Computed values

Q: What does DFT-HSE06 give for the neutral sulfur vacancy (3-fold site) in V4PdS8 [I-4m2, #119] (26-atom cell, from the pure elements) (remark: doubtful: it includes the strain energy of another functional's geometry)?
A: The formation energy is 0.62 eV.

Experimentally, bulk Au (phase not stated) has a band gap of 0 eV (a metal, no gap).
Task: estimate the DFT (LDA) result for 2H-Au(11-20) (7.2 Å film).
Answer: calculated energy band gap 0.00 eV

Task: estimate the MGGAC result for Sc2SiO5 [I41/amd].
Answer: average electron effective mass 0.80 m₀

Task: estimate the DFT-r2SCAN result for Nb2CoRuAl [C2/c, #15].
Answer: atomic volume 15.3 Å³/atom

Q: What does DFT-HSE06 give for CaLa4Zn5(110) [P4/mmm, #123] (5.2 Å film)?
A: The electron work function is 2.83 eV.

Task: estimate the HSE12 result for the (100) surface of Ag2CdSiS4 [I-42m] (11.0 Å film).
Answer: electron affinity (EA) 4.65 eV

Q: What does DFT-HSE06 give for ScCuAgAl3 [P63/mmc, #194] (remark: doubtful: it includes the strain energy of another functional's geometry)?
A: The heat of formation is -0.28 eV/atom.

Q: What does MS-PBEl give for SrHOBr(11-20) [P63mc, #186] (8.3 Å film) (remark: doubtful: it includes the strain energy of another functional's geometry)?
A: The surface energy γ is 0.31 J/m².

Q: What does MS-B86bl give for Fe substituting for Al (site 1 of 3) in In3Al3NP5 [P3m1] (1 in 9) (remark: doubtful: the cell isn't fully relaxed)?
A: The energy of substitution is 2.54 eV.

Q: What does DFT (LDA) give for IrNi5(10-10) [P-62m, #189] (7.5 Å film)?
A: The net spin moment is 0.64 μ_B/atom.

Q: What does DFT-r2SCAN give for In3Ga2PSb4(100) [Imm2, #44] (8.8 Å film)?
A: The calculated energy band gap is 0.77 eV.

Task: estimate the DFT-PBEsol result for neutral niobium on the cobalt site (site 6 of 6) in Nb3MoCo8 [Cm, #8] (36-atom cell, from the pure elements).
Answer: formation energy 0.36 eV

Task: estimate the DFT-HSE06 result for In2Ga6AsPSb6 [Imm2, #44].
Answer: alloy formation enthalpy from the Amm2 parent compounds InGa3PSb3 and InGa3AsSb3 0.364 meV/atom

Q: What does DFT-HSE06 give for a gallium-for-aluminum substitution (site 2 of 4) in ScHf3Al8 [Cm, #8] (1 in 24)?
A: The density of states within about 0.4 eV of the Fermi energy is 0.277 states/eV per atom.

Task: estimate the DFT-r2SCAN result for an iridium-for-rhodium substitution (next to 12 Rh) in Rh7Co [Fm-3m, #225] (1 in 28) (remark: not the ground state).
Answer: density of states within about 0.4 eV of the Fermi energy 1.113 states/eV per atom, spin polarization P close to the Fermi level -6.87 %, M_tot per cell 16.28 μB and largest atomic spin magnetic moment 2.333 μB

Q: What does DFT-PBEsol give for NaMg2AlSe4(100) [I-42m, #121] (6.3 Å film)?
A: The surface energy γ is 0.55 J/m².

In experiments on undoped AgInS2 (chalcopyrite, I-42d), the band gap is 1.9 eV.
Q: What does DFT-HSE06 give for a lead-for-indium substitution in chalcopyrite AgInS2 (1 in 8)?
A: The calculated largest Eg near the Fermi energy is 0.862 eV and the calculated electronic gap between occupied and empty levels is 0.000 eV.

Task: estimate the AM05 result for a polonium-for-sulfur substitution in Cd4SSeTe2 [I-42m, #121] (1 in 4).
Answer: calculated largest Eg near the Fermi energy 0.462 eV and calculated electronic gap between occupied and empty levels 0.462 eV

Task: estimate the DFT-PBEsol result for Sc4VFe3O12 [P-1].
Answer: density of states within about 0.4 eV of the Fermi energy 0.543 states/eV per atom, spin polarization P close to the Fermi level -1.51 % and largest atomic spin magnetic moment 0.789 μB

Q: What does DFT-PBEsol give for Pb6S5Te [P2/m, #10]?
A: The bulk modulus is 57 GPa.

Q: What does DFT-HSE06 give for Zr2NbBi(110) [P4/mmm, #123] (15.5 Å film)?
A: The density of states within about 0.2 eV of the Fermi energy is 0.560 states/eV per atom.

Q: What does DFT (LDA) give for a tellurium-for-selenium substitution in cubic Na3PSe4 (1 in 16) (remark: doubtful: it includes the strain energy of another functional's geometry)?
A: The energy of substitution is 0.63 eV.

Task: estimate the BLYP result for Li2Ba2PSb [P-6m2, #187].
Answer: calculated largest Eg near the Fermi energy 0.902 eV and calculated electronic gap between occupied and empty levels 0.902 eV

Task: estimate the DFT (LDA) result for the (11-20) surface of CsFeGaF6 [P312] (5.4 Å film).
Answer: electron affinity (EA) 2.97 eV

Q: What does r2SCAN+SOC give for Ca2Pt2In(100) [C2/c, #15] (19.3 Å film)?
A: The density of states within about 0.2 eV of the Fermi energy is 0.419 states/eV per atom.

Task: estimate the DFT-PBEsol result for LiTiFePt [F-43m, #216].
Answer: density of states within about 0.2 eV of the Fermi energy 1.049 states/eV per atom, Fermi-surface average of vF 2.443 10⁵ m/s, spin polarization P close to the Fermi level -59.91 %, polycrystalline shear modulus in the Voigt-Reuss-Hill approximation 54.08 GPa, E_VRH 144.3 GPa and elastic stiffness c11 197.4 GPa

Q: What does vdW-DF-cx give for the neutral oxygen vacancy in BaLaO [P4/nmm, #129] (24-atom cell)?
A: The density of states within about 0.4 eV of the Fermi energy is 1.194 states/eV per atom.

Q: What does optB88-vdW give for neutral germanium on the tin site (next to 3 C and 1 Ge) in Sn2Si6C5Ge3 [Pm, #6] (32-atom cell)?
A: The density of states within about 0.4 eV of the Fermi energy is 0.162 states/eV per atom.

As measured, GeTe (R3m) has an electron affinity of 4.2 eV (2e+20 carriers per cm³, from Al-Al2O3-GeTe junction, tunnelling).
Q: What does vdW-DF3-opt2 give for GeTe(100) [P4/m, #83] (11.1 Å film)?
A: The electron affinity (EA) is 4.26 eV.

Q: What does DFT-PBEsol give for an aluminum-for-gallium substitution (13-fold site) in BaPtPd2Ga4 [R-3m, #166] (1 in 16)?
A: The density of states within about 0.4 eV of the Fermi energy is 0.389 states/eV per atom.

Task: estimate the PET-MAD-S 1.6 (machine-learned potential) result for Hf2Zr4GaSb2 [Amm2, #38].
Answer: polycrystalline shear modulus in the Voigt-Reuss-Hill approximation 50.04 GPa, E_VRH 129.7 GPa, highest zone-center phonon frequency of the computed cell 256.0 cm-1, alloy formation enthalpy from the P-62m parent compounds Hf6GaSb2 and Zr6GaSb2 -31.27 meV/atom, ν (Hill average) 0.296 and vL (polycrystal) 4.449 km/s

Q: What does PET-MAD-S 1.6+D3(BJ) (machine-learned potential) give for a two-dimensional crystal of WMoS2Se2 [P2/m, #10] (1 layer)?
A: The heat of formation is -0.77 eV/atom.